DFT results

formula & space group & case & method & mean distance from Si to 2 O neighbours (for the defect's Si) [Å] \\
\hline
monoclinic ZrO$_{2}$ & P2$_{1}$/c & v$_\text{O}$-Si$_\text{Zr}$ associate, defect charge 0, O site with CN = 3, C1 point symmetry & HSE06 at r2SCAN's lattice & 1.707 \\